Crystal	Symmetry	System	Theory	Result	measured
Pd$_{3}$Au$_{13}$	Amm2	-	r²SCAN	mass per unit volume 17.58 g cm⁻³; decomposition energy ΔE$_{d}$ (compound minus competing phases) 7 meV atom⁻¹; cohesive energy (E$_{coh}$) 3.58 eV per atom; DOS(E$_{F}$) 0.31 per eV per atom	-
ScTiO	P4/nmm	-	r²SCAN+rVV10	mass per unit volume 4.55 g cm⁻³; decomposition energy ΔE$_{d}$ (compound minus competing phases) 17 meV atom⁻¹; cohesive energy (E$_{coh}$) 6.15 eV per atom; DOS(E$_{F}$) 0.61 per eV per atom	-
ZrMnGe	Pnma	-	r²SCAN+rVV10	mass per unit volume 7.17 g cm⁻³; decomposition energy ΔE$_{d}$ (compound minus competing phases) -102 meV atom⁻¹; cohesive energy (E$_{coh}$) 5.23 eV per atom; DOS(E$_{F}$) 0.25 per eV per atom	-
MgAl2O4 spinel	Fd-3m	-	r²SCAN+rVV10	mass per unit volume 3.59 g cm⁻³; decomposition energy ΔE$_{d}$ (compound minus competing phases) -33 meV atom⁻¹; cohesive energy (E$_{coh}$) 6.26 eV per atom	density 3.582 g/cm³ (298 K), cohesive energy 6.101 eV per atom
AlGe	Pbca	-	r²SCAN	mass per unit volume 4.10 g cm⁻³; decomposition energy ΔE$_{d}$ (compound minus competing phases) 58 meV atom⁻¹; cohesive energy (E$_{coh}$) 3.68 eV per atom	-
BiAlSe$_{3}$	Ama2	-	r²SCAN+rVV10	mass per unit volume 5.38 g cm⁻³; decomposition energy ΔE$_{d}$ (compound minus competing phases) 32 meV atom⁻¹; cohesive energy (E$_{coh}$) 3.56 eV per atom	-
triclinic BiNbO$_{4}$	-	-	r²SCAN	mass per unit volume 7.36 g cm⁻³; decomposition energy ΔE$_{d}$ (compound minus competing phases) 8 meV atom⁻¹; cohesive energy (E$_{coh}$) 5.64 eV per atom	BiNbO4 (phase not stated): density 7.297 g/cm³ (from XRD lattice parameters)
Ru$_{3}$Rh	Pmmn	-	r²SCAN	mass per unit volume 12.45 g cm⁻³; decomposition energy ΔE$_{d}$ (compound minus competing phases) 7 meV atom⁻¹; cohesive energy (E$_{coh}$) 6.08 eV per atom; DOS(E$_{F}$) 0.88 per eV per atom	-
Zr$_{2}$TiN	Immm	-	r²SCAN	mass per unit volume 5.99 g cm⁻³; decomposition energy ΔE$_{d}$ (compound minus competing phases) 31 meV atom⁻¹; cohesive energy (E$_{coh}$) 6.24 eV per atom; DOS(E$_{F}$) 0.60 per eV per atom	-
Ca$_{8}$La$_{8}$Fe$_{8}$Sn$_{7}$GeO$_{48}$	P1	-	r²SCAN+U	mass per unit volume 5.99 g cm⁻³; decomposition energy ΔE$_{d}$ (compound minus competing phases) 36 meV atom⁻¹	-
CrRh$_{4}$Pt$_{4}$	I4/mmm	-	r²SCAN	mass per unit volume 16.02 g cm⁻³; decomposition energy ΔE$_{d}$ (compound minus competing phases) 4 meV atom⁻¹; cohesive energy (E$_{coh}$) 5.46 eV per atom; DOS(E$_{F}$) 1.06 per eV per atom	-
Sc$_{2}$RuAl$_{3}$	P6$_{3}$/mmc	-	r²SCAN	mass per unit volume 4.38 g cm⁻³; decomposition energy ΔE$_{d}$ (compound minus competing phases) -57 meV atom⁻¹; cohesive energy (E$_{coh}$) 4.89 eV per atom; DOS(E$_{F}$) 0.64 per eV per atom	-
ThNI	P4/nmm	-	r²SCAN+rVV10	mass per unit volume 7.92 g cm⁻³; decomposition energy ΔE$_{d}$ (compound minus competing phases) -370 meV atom⁻¹; cohesive energy (E$_{coh}$) 6.26 eV per atom	-
MnAsSe3	C2/m	-	r²SCAN+rVV10	mass per unit volume 4.95 g cm⁻³; decomposition energy ΔE$_{d}$ (compound minus competing phases) 75 meV atom⁻¹; cohesive energy (E$_{coh}$) 3.31 eV per atom	-
Sc$_{3}$Bi$_{2}$Se	Fddd	-	r²SCAN+rVV10	mass per unit volume 7.15 g cm⁻³; decomposition energy ΔE$_{d}$ (compound minus competing phases) 40 meV atom⁻¹; cohesive energy (E$_{coh}$) 4.56 eV per atom; DOS(E$_{F}$) 0.43 per eV per atom	-
Cu64Be	Fm-3m	no spin	r²SCAN	mass per unit volume 9.08 g cm⁻³; cohesive energy (E$_{coh}$) 3.86 eV per atom; DOS(E$_{F}$) 0.269 per eV per atom	-
Sr$_{2}$SnSe$_{4}$	Ama2	-	r²SCAN	mass per unit volume 4.68 g cm⁻³; decomposition energy ΔE$_{d}$ (compound minus competing phases) 4 meV atom⁻¹; cohesive energy (E$_{coh}$) 3.96 eV per atom	-
Sm$_{2}$Hf$_{2}$O$_{7}$ pyrochlore	-	-	r²SCAN	mass per unit volume 8.63 g cm⁻³; decomposition energy ΔE$_{d}$ (compound minus competing phases) -37 meV atom⁻¹	-
Ca$_{3}$GaGe$_{3}$	Imm2	-	r²SCAN	mass per unit volume 4.06 g cm⁻³; decomposition energy ΔE$_{d}$ (compound minus competing phases) 33 meV atom⁻¹; cohesive energy (E$_{coh}$) 3.63 eV per atom; DOS(E$_{F}$) 0.35 per eV per atom	-
Ti$_{2}$Ta$_{2}$In	R$\bar{3}$m	-	r²SCAN	mass per unit volume 10.45 g cm⁻³; decomposition energy ΔE$_{d}$ (compound minus competing phases) 134 meV atom⁻¹; cohesive energy (E$_{coh}$) 5.55 eV per atom; DOS(E$_{F}$) 1.24 per eV per atom	-
PdAlO$_{2}$	R$\bar{3}$m	-	r²SCAN	mass per unit volume 6.63 g cm⁻³; decomposition energy ΔE$_{d}$ (compound minus competing phases) -11 meV atom⁻¹; cohesive energy (E$_{coh}$) 5.57 eV per atom; DOS(E$_{F}$) 0.11 per eV per atom	-
CaAs$_{2}$O$_{6}$	P$\bar{3}$1m	without spin polarization	r²SCAN+U	mass per unit volume 4.59 g cm⁻³	-
Ca$_{2}$WO$_{5}$	Pnma	-	r²SCAN+rVV10	mass per unit volume 5.74 g cm⁻³; decomposition energy ΔE$_{d}$ (compound minus competing phases) 59 meV atom⁻¹; cohesive energy (E$_{coh}$) 6.36 eV per atom	-
Ba$_{2}$SnO$_{4}$	P4/mmm	-	r²SCAN	mass per unit volume 6.61 g cm⁻³; decomposition energy ΔE$_{d}$ (compound minus competing phases) 37 meV atom⁻¹; cohesive energy (E$_{coh}$) 5.25 eV per atom	Ba2SnO4 (I4/mmm): density 6.4 g/cm³ (nanostructure, experimental, nanocrystalline powder, hydrostatic in toluene)
Bi$_{2}$SeS$_{2}$	Pnma	-	r²SCAN+rVV10	mass per unit volume 6.99 g cm⁻³; decomposition energy ΔE$_{d}$ (compound minus competing phases) 13 meV atom⁻¹; cohesive energy (E$_{coh}$) 3.20 eV per atom	-
CsSc$_{3}$Te$_{4}$	P$\bar{3}$m1	-	r²SCAN	mass per unit volume 5.20 g cm⁻³; decomposition energy ΔE$_{d}$ (compound minus competing phases) 4 meV atom⁻¹; cohesive energy (E$_{coh}$) 4.13 eV per atom; DOS(E$_{F}$) 0.35 per eV per atom	-
Y2Pd6Sn	P-3m1	-	r²SCAN+rVV10	mass per unit volume 9.33 g cm⁻³; decomposition energy ΔE$_{d}$ (compound minus competing phases) 85 meV atom⁻¹; cohesive energy (E$_{coh}$) 5.09 eV per atom; DOS(E$_{F}$) 0.42 per eV per atom	-
ThCu2	P6/mmm	-	r²SCAN	mass per unit volume 10.36 g cm⁻³; decomposition energy ΔE$_{d}$ (compound minus competing phases) -31 meV atom⁻¹; cohesive energy (E$_{coh}$) 4.75 eV per atom; DOS(E$_{F}$) 0.62 per eV per atom	-
YbNiAl$_{2}$	Cmcm	-	r²SCAN	mass per unit volume 6.75 g cm⁻³; decomposition energy ΔE$_{d}$ (compound minus competing phases) -29 meV atom⁻¹; cohesive energy (E$_{coh}$) 4.05 eV per atom; DOS(E$_{F}$) 1.26 per eV per atom	-
Li2GeVO5	P4/nmm	-	r²SCAN	mass per unit volume 3.78 g cm⁻³; decomposition energy ΔE$_{d}$ (compound minus competing phases) 6 meV atom⁻¹; cohesive energy (E$_{coh}$) 5.19 eV per atom	-
Mn3Al10	P63/mmc	-	r²SCAN	mass per unit volume 3.75 g cm⁻³; decomposition energy ΔE$_{d}$ (compound minus competing phases) -12 meV atom⁻¹; cohesive energy (E$_{coh}$) 3.72 eV per atom; DOS(E$_{F}$) 0.33 per eV per atom	density 3.708 g/cm³ (X-ray)
UCo$_{2}$Si$_{2}$	I4/mmm	-	r²SCAN	mass per unit volume 9.26 g cm⁻³; decomposition energy ΔE$_{d}$ (compound minus competing phases) -112 meV atom⁻¹; cohesive energy (E$_{coh}$) 5.47 eV per atom; DOS(E$_{F}$) 0.55 per eV per atom	-